First-principles data

We ran r2SCAN meta-GGA on aluminum arsenide in #216 (uniaxial strain ⊥ (100), zero transverse strain) and found that its E_strain at tensile strain ε = 1.2% is 1.2 meV per atom, its E_strain at tensile strain ε = 3% is 7.5 meV per atom, its E_strain at tensile strain ε = 6% is 29.2 meV per atom, its E_strain at tensile strain ε = 9% is 64.2 meV per atom, its E_strain at tensile strain ε = 12% is 111.8 meV per atom and its E_strain at tensile strain ε = 15% is 170.7 meV per atom.
We ran r2SCAN meta-GGA on an O atom (bonded to 3 Ga; 3.29 Å from the defect) at an O vacancy with one H 3.9 Å away (charge -1; as H on metal; the missing O was bonded to 2 Ga and 2 Zn; the metals nearest to the vacant site are Ga at 1.4 Å, Ga at 1.7 Å, Ga at 2.1 Å, Ga at 3.0 Å and Ga at 3.6 Å) in a-GaZnO (Ga:Zn = 5:1) (remark: such values missed their lab check; a learned potential made the glass; metals trap two of the electrons) and found that its nuclear quadrupole coupling constant C_Q of ¹⁷O is 5.35 MHz and its quadrupole asymmetry parameter η is 0.36.
When a defect pair of substitutional gold and manganese at an interstitial site in diamond cubic silicon (total magnetic moment 4 μB for q = 0 and 5 μB for q = -1) is calculated with HISS (remark: this method missed its lab check), the ε(0/1-) − Ev is 0.98 eV and the Ec − ε(0/1-) is 0.44 eV.
We ran r2SCAN meta-GGA on a Zn atom (with a share of the trapped electrons; neighbours O at 1.96, 2.04 and 2.17 Å; nearest metal Zn at 2.48 Å; 4.04 Å from the defect) at interstitial H (charge -1; as a hydroxyl; nearest metals Zn at 2.5 Å, Zn at 2.6 Å, Zn at 2.6 Å, In at 2.7 Å and In at 2.7 Å) in a-InZnO (In:Zn = 1:2) (remark: not checked against measurements; a learned potential made the glass; it may ionize in a larger cell; metals trap two of the electrons, and in HSE06 such forms are almost never as stable as charge +1; includes a lasting rearrangement of the glass; without the cell's charged background, about 0.2 eV higher per unit of positive charge; with the core hole its sign may differ) and found that its Zn 1s binding energy shift in the initial-state approximation, relative to the Zn mean in the pristine film is 1.03 eV and its Zn 1s binding energy shift in the initial-state approximation, relative to the same atom without the defect is 0.80 eV.
We ran r2SCAN on HSE06 geometries on a defect pair of lanthanum at the hafnium position and nitrogen at the oxygen position in monoclinic hafnium oxide (charge -1, spin 1/2, on the O site with 4 Hf at a mean 2.20 Å, about C1 symmetry, nucleus: Hf with 6 O at 2.04 to 2.32 Å and 1 N at 2.17 Å, 2.17 Å from the atom with the most spin) (remark: this charge is never the stable one; the isotropic part lacks core polarization) and found that its isotropic component of the ¹⁷⁷Hf hyperfine tensor is -22.4 MHz and its axial part (A∥ − A_iso)/2 of the ¹⁷⁷Hf hyperfine tensor is -0.92 MHz.
When phosphorus at the Σ13 (320)[001] symmetric tilt boundary of face-centered cubic Cu (Cu substitutional site, 3.4 Å off the boundary plane, 1 solute/0.69 nm²) is calculated with r2SCAN meta-GGA (remark: this method missed its lab check), the segregation energy from substitutional solution in bulk copper (negative when the solute is bound) is -0.44 eV.
We ran r2SCAN with HSE06 band edges on silver at the tantalum position in ferroelectric lithium tantalate in #161 (remark: less sure for a partly filled d or f shell; the carriers may be the host's own; a charge may not be stable; the host's gap is unsure) and found that its ε(4+/0) − Ev is 0.91 eV and its Ec − ε(4+/0) is 4.53 eV.
We ran r2SCAN+rVV10 on the reaction Pb(Me2amd)2* → Pb vacancy + Pb(Me2amd)2(g) (Me2amd = N,N'-dimethylacetamidinate) at a top Pb atom (originally bonded to 7 F) on β-PbF2(111) (1.35 nm² cell) (remark: not checked against measurements; may include a rearrangement of the surface; the vacancy's form may be peculiar to r2SCAN+rVV10) and found that its energy change on desorption of the etch product is 1.86 eV.
When the reaction of H3PO4 with the yttrium silicate model compound Y(OH)2(H2O)-OSi(OH)3 to break the Y–O bond under aqueous conditions (with 3 extra explicit water molecules and 1 M etchant, route where the new group first attaches to the metal) is calculated with ωB97M-V/SMD//B3LYP-D4 (remark: this method missed its lab check; includes the metal's uptake of water; the metal may hold too few waters; forms with a further bridge, which can be much lower, were left out), the Gibbs free energy of association of the separated reactants into the reactant complex at 25 °C is -121.9 kJ mol⁻¹, the activation free energy from the separated reactants to the first transition state (Y–O bond formation) at 25 °C is -104.7 kJ mol⁻¹, the Gibbs free energy at 25 °C of intermediate Int1 (after the metal binds a new ligand other than water, before bond cleavage) referenced to the infinitely separated reactants is -146.1 kJ mol⁻¹, the Gibbs energy of the Y–O bond-forming transition state (TS2) at 25 °C measured from the reactants at infinite separation is -122.3 kJ mol⁻¹ and the Gibbs free energy change at 25 °C from the separated reactants to the second intermediate, with the bond intact and a new non-water ligand on the metal center is -151.1 kJ mol⁻¹.
When subsurface interstitial F under the Si-terminated hexagonal MoSi2(10-11) surface (the most weakly bound atom of an adsorbed layer of 9.8 F atoms/nm² (7 per cell), with the others left on the surface, most stable site 2.15 to 4.3 Å deep) is calculated with r2SCAN+rVV10 on rescaled rev-vdW-DF2 geometries (remark: the same calculation in rev-vdW-DF2 missed its lab check on pure metals; metastable, as a structure with a displaced host atom lies lower; reference state: metastable, as a structure with a displaced host atom lies lower), the ΔE relative to on-surface F is 4.67 eV.
We ran PBEsol ΔSCF on r2SCAN+rVV10 geometries on a surface Ga atom (bonded to 3 N, and to F of the adsorbate; 0.1 Å below the adsorbate-free surface's top heavy atom; Ga-N 1.89 to 1.99 Å, Ga-adsorbate F 1.92 Å) beside intact adsorbed WF6 on bare GaN(10-10) (coverage 1.01 per nm²) (remark: its lab check passed, but had no case like this; partly dissociated, with a bond stretched by over 18%; its calibration, in a metal, may not carry over) and found that its Ga 2p3/2 core-level binding energy (CLBE, from the surface's pre-adsorption vacuum level, aligned to one measured peak) is 1122.58 eV.
When SeOF2 (solid) (molecular crystal, space group Pca21, 4 formula units per primitive cell) is calculated with rev-vdW-DF2 (remark: the crystal's bond lengths may be wrong, to judge by measurements), the dens. is 3.453 g/cm^3, the shortest cell axis length is 5.506 angstrom, the second-smallest lattice parameter, median(a, b, c) is 6.112 angstrom, the longest unit-cell edge is 7.600 angstrom and the lowest zone-centre optical phonon wavenumber is 38 1/cm.
When the reaction Ni(CH2CHCH2)(Cp)* → Ni(CH2CCH2)(Cp)* + H* on Si-terminated NiSi2(111) precovered with 2.6 N(CH3)2 per nm² (surface cell area 1.15 nm²) is calculated with RPBE//rev-vdW-DF2 (remark: the clean surface's value is doubtful; it binds differently on the clean surface), the ETS(covered) − ETS(clean), both relative to the gas phase is 1.88 eV.
When an O atom (neighbours Ga at 1.83 Å (which has 4 O), Zn at 1.87 Å (4 O), Zn at 1.91 Å (4 O)) in a-GaZnO (Ga:Zn = 1:1) (sample 3, generated by quenching, no defect introduced, smeared by 1 eV, energy axis anchored to the peak position measured for ZnO) is calculated with r2SCAN with half a core hole (remark: such values missed their lab check; a learned potential made the glass), the oxygen K-edge photoabsorption onset (defined by σ reaching 0.25 Mb) is 532.47 eV, the O K-edge absorption centroid position in the 528–548 eV window is 539.13 eV, the X-ray absorption peak energy Ep (O K edge, 1st of 3 peaks) is 535.1 eV, the O K-edge NEXAFS peak energy (2nd peak out of 3) is 541.1 eV and the oxygen K-edge NEXAFS peak position (3rd peak out of 3) is 545.3 eV.
When the aqueous cleavage of the Ge-Ge bond of GeH2(OH)-GeH3 (a cluster model of germanium) by OH⁻ with N(CH3)4⁺ (3 further explicit waters, etchant at 1 mol/L, its parts already together, associative path) is calculated with r2SCAN-D4/SMD//B3LYP-D4 (remark: this method missed its lab check; the change with temperature is unreliable; ωB97M-V's barriers for Ge and SiGe are far above those from measured etch rates), the log10 of the reaction rate per bond in 1/s from the Eyring equation at 80 °C with the preassociated etchant complex at 1 M is 1.9.
When the band of the Hf-O stretch of O bonded to Ga and Hf (mixed with the Ga-O stretch of O bonded to Ga and Hf; one mode per cell) at the reacting site after the step HfCl4 → HfCl3* + Cl* on pristine (010) face of beta-Ga2O3 (cell area 1.4 nm²) is calculated with DFT (PBEsol) (remark: not checked against measurements; other bonds also changed, which the equation doesn't show; the product may have lower forms), the absolute IR intensity A per cell (E-field perpendicular to the surface) is 70 km/mol.
We ran rev-vdW-DF2//r2SCAN+rVV10 on the ligand transfer F* + Al(C2H5)3 → C2H5* + AlF(C2H5)2, which hands C2H5 to a top In atom (originally bonded to 6 F) on InF3(01-12) (1.17 nm² cell) (remark: r2SCAN+rVV10 missed its lab check on barriers; a lower path may exist; the saddle may be that of another motion) and found that its activation barrier relative to the adsorbed state is 0.40 eV, its ETS relative to the separated reactants is -1.76 eV and its reverse activation energy from the adsorbed products is 0.51 eV.
When the aqueous conversion of [MoO(C2H3O2)(OH)2(H2O)2] (distorted octahedral, doublet, ligand bound by 1 carboxyl O) to [MoO(C2H4O2)(OH)3] (trigonal bipyramidal, doublet, ligand bound by 1 carboxyl O, protonated at carboxyl O) (balanced by liquid water; ligand, in any protonation state: acetate) is calculated with PBE0-D3(BJ)/SMD//B3LYP-D4 with no outer waters (remark: not checked against measurements), the standard-state Gibbs free energy change (25 °C) is -7.6 kJ mol⁻¹.
When aqueous-phase Si-N cleavage by HF + HCl in Si(NH2)(OH)2-NH2 (SiN cluster model) (associative reaction path, 1 M etchant as a preformed complex, 3 added explicit waters) is calculated with ωB97M-V/SMD//B3LYP-D4 (remark: this method missed its lab check; ωB97M-V's Si-N barriers are far below those from measured etch rates), the ΔG‡ at 25 °C (maximum rise in G from the reactants or any prior minimum) is 40.9 kJ mol⁻¹ and the log10 of the reaction rate per bond in 1/s from the Eyring equation at 25 °C with the preassociated etchant complex at 1 M is 5.6.
When the band of the rock of CH3 bonded to C (mixed with the skeletal bend at N bonded to two C and Hf; Hf-N stretch of N bonded to two C and Hf; the 6th highest in wavenumber of 7 such; one mode per cell) at the reacting site after the step O-H* + Hf(NEt2)4 → O-Hf(NEt2)3* + HNEt2 on α-cristobalite SiO2(101) surface with 4.9 single silanol groups per nm² (cell area 1.6 nm²) is calculated with r2SCAN+rVV10 (remark: such values missed their lab check in r2SCAN+rVV10; the product may have lower forms), the ω_harm is 559 1/cm and the vibrational wavenumber in the harmonic approximation with hydrogen exchanged for deuterium is 489 1/cm.
We ran RPBE on a germanium dangling bond with two Si back-bonds and one Ge back-bond near the SiO2/Si0.5Ge0.5(001) interface, Si0.5Ge0.5 relaxed (0.5 Å into the Si0.5Ge0.5 from interface 2, total charge 0, reaction: Ge-H + NH3 → Ge-NH2 + H2) (remark: one path at one site in one model; an end point may not be fully relaxed; the path dips below its start; not checked against measurements) and found that its barrier for the forward reaction is 1.41 eV and its energy change of the reaction (products minus reactants) is 1.20 eV.
We ran RPBE//r2SCAN+rVV10 on the reaction Sc* + THF(g) → Sc(THF)* at a top Sc atom (originally bonded to 5 F) on 5-coordinated surface site of ScF3 (100) (1.62 nm² surface cell) (remark: not checked against measurements; includes a rearrangement of the surface) and found that its reaction energy of ligand uptake is -0.82 eV.
We ran RPBE//rev-vdW-DF2 on the reaction Ir(MeCp)(chd)* → Ir(MeCp)* + chd* on Ir(111) precovered with 3.7 NH per nm² (1.61 nm² cell, chd: 1,3-cyclohexadiene) (remark: the layer has a lower arrangement that the search missed; the search may have missed a lower arrangement of the layer; the path may rise further; only an estimate, as no saddle converged; the reactant is unbound in this method, so this means little) and found that its activation energy from the adsorbed reactant is 1.32 eV.
We ran HSE06 hybrid DFT on a defect pair of substitutional magnesium and hydrogen at an interstitial site in diamond (carbon) (most favourable atomic arrangement for each defect charge) and found that its defect level E(0/-1) − Ev, hydrostatic strain with ΔV/V₀ = -1.5% is 2.049 eV, its defect level E(0/-1) − Ev, hydrostatic strain with ΔV/V₀ = +1.5% is 2.031 eV, its ε(0/-1) − E_VBM at -2% (001) biaxial strain, lowest-energy orientation is 1.990 eV, its ε(0/-1) − E_VBM at +2% (001) biaxial strain, lowest-energy orientation is 1.830 eV, its (0/-1) charge transition level above the VBM at -1% strain under uniaxial stress along [110], most favorable defect orientation is 1.971 eV and its (0/-1) charge transition level above the VBM at +1% strain under uniaxial stress along [110], most favorable defect orientation is 1.960 eV.
We ran r2SCAN meta-GGA on a defect pair of lithium at the zinc position and lithium at the zinc position in sphalerite zinc selenide (charge 0, atom: Li with 3 Se at 2.43 to 2.45 Å, part of the defect) and found that its ground-state Bader charge of Li is 0.85 e.
When the reaction AlCl3* → AlCl2* + Cl* on Al/Cu-terminated η2-CuAl(001) (axes b < c < a) is calculated with rev-vdW-DF2, the Al-Cl bond length in the transition state (breaking bond) is 2.87 angstrom, the TS imaginary mode frequency with a frozen slab (absolute value) is 65 1/cm, the Bader charge on the adsorbate in the transition state (net) is -0.89 e and the ΔZPE‡ (forward) is -0.03 eV.
When randomly placed Al vacancies in intermetallic Ni5Al3 in #65 (defect concentration 6.2 per 100 sites overall, 17% on the Al sublattice, FM starting configuration, frozen lattice, orientationally averaged, 1/ρ = 1/ρ_↑ + 1/ρ_↓) is calculated with PBEsol + Kubo-Greenwood (remark: the extrapolation to zero broadening is over 20% unsure; spin mixing could raise it), the ρ0 is 75.5 uOhm cm and the ρ_res/c (c = defect concentration) is 12 μΩ cm per % of sites.
We ran HSE06 hybrid DFT on substitutional Se replacing the dangling-bond N of the Ga3 back-bonded site near a Si3N4–polar Al0.25Ga0.75N interface (1.0 Å deep in Al0.25Ga0.75N, interface 2, N-face (000-1) Al0.25Ga0.75N/Si3N4) (remark: one site in one model) and found that its total spin moment in charge state +2 is 0.00 Bohr magnetons, its shortest bond length of the Se atom, to N, charge state +2 is 1.893 angstrom and its intrinsic atomic orbital (IAO) partial charge of Se in charge state +2 is 0.36 e.
When a shorted capacitor of wurtzite Al0.67Sc0.33N (0001) on Ti-ended TiN(111) and under W(110) (8 cation planes thick, ordered alloy with zigzag chains of the rarer cation, rock-salt TiN and bcc W strained to fit the film, abrupt single-domain model, polarized away from the top interface) is calculated with PBEsol on r2SCAN+rVV10 geometries (remark: not checked against measurements; the bottom electrode is strained by up to 5.6%), the normal component of the electric field within the film (negative if directed against the polarisation) is 4.0 MV/cm.
When the aqueous conversion of [Pb(C2O4)(OH)(H2O)]⁻ (distorted seesaw, singlet, ligand bound by 2 carboxyl O) to [Pb(C2O4)(OH)]⁻ (trigonal pyramidal, singlet, ligand bound by 2 carboxyl O) (balanced by liquid water; ligand, in any protonation state: oxalate) is calculated with ωB97M-V/SMD//B3LYP-D4 with no outer waters (remark: not checked against measurements), the standard-state Gibbs free energy change (25 °C) is -8.3 kJ mol⁻¹.
We ran PBE0-D3(BJ)/SMD//B3LYP-D4 on the aqueous oxidation of the Si-Si bond of Si(OH)3-SiH(SiH3)2 (a cluster model of silicon) by H2O2 (3 further explicit waters, etchant at 1 mol/L, multistep oxidation) (remark: this method missed its lab check) and found that its Gibbs free energy of association of the separated reactants into the reactant complex at 25 °C is 14.6 kJ mol⁻¹, its G(first intermediate, adduct) − G(separated reactants) at 25 °C is 73.7 kJ mol⁻¹, its TS2 free energy referenced to the free reactants (H-transfer step, T = 25 °C) is 72.4 kJ mol⁻¹, its Gibbs free energy of the second intermediate (adduct) relative to the separated reactants at 25 °C is 58.1 kJ mol⁻¹, its Gibbs energy of the third transition state relative to the separated reactants (Si-O forms, Si-Si breaks, O-O breaks and 2 H transfers, 25 °C) is 88.0 kJ/mol and its relative Gibbs energy of the post-reaction complex (25 °C, separated reactants as zero) is -494.9 kJ mol⁻¹.
We ran r2SCAN meta-GGA on a free-standing 1.51 nm diameter [001] nanowire of titanium disilicide in #63 (45-atom Ti15Si30 repeat unit) and found that its broken-bond fraction of the ideal bulk-truncated structure (bulk bonds ≤ 3.1 Å) is 16 % and its fraction of undercoordinated atoms in the ideal bulk-cut structure is 53 %.